DFT results

| Formula | Space group | System | Method | Remark | Result |
|---|---|---|---|---|---|
| barium copper gallium sulfide (Ba2CuGaS4) | Fddd | - | DFT (PBE) | - | V/N 25.1 Å^3/atom |
| Co4InO8 | F-43m | - | r²SCAN+U | the magnetic order is undecided | magnetic moment 0.08 μB per atom |
| CaCo4B4 | P42/n | - | DFT (r2SCAN) | - | magnetic moment 0.09 μB per atom |
| tantalum silicide (Ta3Si2) | P4/mbm | NSP calculation | DFT (PBE) | - | mass density 12.54 g/cc; atomisation energy per atom 7.26 eV per atom; density of states at the Fermi level 0.64 per eV per atom |
| CuMnSeI | I2_12_12_1 | - | hybrid DFT (HSE06) | - | maximum local magnetic moment 4.37 μB; net magnetization 0.00 T; min(E_non-FM) − E_FM -41 meV per magnetic atom |
| copper nickel fluoride (CuNiF4) | I4_1md | element: Cu | r²SCAN+U+V | - | average linear-response Hubbard U (r2SCAN) 6.35 eV; metal–ligand ⟨V⟩ (LR, r2SCAN) 0.88 eV |
| MgHfF6 | Fm-3m | - | r²SCAN0 | - | calculated electronic band gap 11.02 eV |
| B3As | R3 | - | DFT (r2SCAN) | - | formation energy per atom -0.02 eV per atom |
| rubidium calcium oxide (Rb2CaO2) | Ibam | - | hybrid DFT (HSE06) | - | calculated electronic band gap 3.58 eV |
| cesium nickel sulfide (CsNi3S4) | P6/mmm | - | r²SCAN+rVV10 | the magnetic order is undecided | maximum local magnetic moment 0.23 μB; net magnetization 0.06 T; absolute value of the spin polarization at E_F 94 %; min(E_non-FM) − E_FM 1 meV per magnetic atom |
| U2TcN2 | I4/mmm | - | DFT (r2SCAN) | - | V/N 14.8 Å^3/atom |
| aluminum tungsten oxide (AlWO4) | C2/m | - | r²SCAN+U | - | magnetic moment 0.00 μB per atom |
| cesium gold tantalum selenide (Cs2AuTaSe4) | Fddd | - | DFT (PBE) | - | formation energy per atom -0.95 eV per atom |
| potassium nitride (KN3) | P4/mmm | - | hybrid DFT (HSE06) | - | calculated electronic band gap 4.87 eV |
| Cs2PdBr2Cl3 | I4/mmm | - | hybrid DFT (HSE06) | - | calculated lowest direct bandgap 1.33 eV; mass density 3.62 g/cc |
| H2POI3 | Cm | - | optB86b-vdW | - | mass density 3.98 g/cc; E_hull (compound itself excluded from the hull) 79 meV/atom |
| YCr4Fe8 | I4/mmm | - | DFT (PBEsol) | - | formation energy per atom -0.01 eV per atom |
| P4SeS5 | C2221 | - | hybrid DFT (HSE06) | - | calculated lowest direct bandgap 2.95 eV |
| thallium manganese chromium chloride (Tl2MnCrCl6) | P2_1/c | - | r²SCAN+U | the magnetic order is undecided | magnetic moment 0.90 μB per atom |
| NH4Cl | R3m | - | DFT (PBE) | - | calculated electronic band gap 4.96 eV |
| lutetium iron oxide (Lu2FeO5) | C2/c | - | r²SCAN+U | - | maximum local magnetic moment 3.37 μB; net magnetization 0.00 T; min(E_non-FM) − E_FM -17 meV per magnetic atom |
| indium gallium sulfide (In3GaS4) | R3m | - | DFT (r2SCAN) | - | magnetic moment 0.00 μB per atom |
| iron nickel germanide (Fe3Ni3Ge2) | R3m | - | DFT (r2SCAN) | - | formation energy per atom -0.14 eV per atom |
| BeWO4 | P21/c | - | DFT (r2SCAN) | - | magnetic moment 0.00 μB per atom |